First-principles data

crystal	symmetry	theory	calculated E_gap [eV]
Fe4Co8In3Ga	Pm-3m	AM05	0.0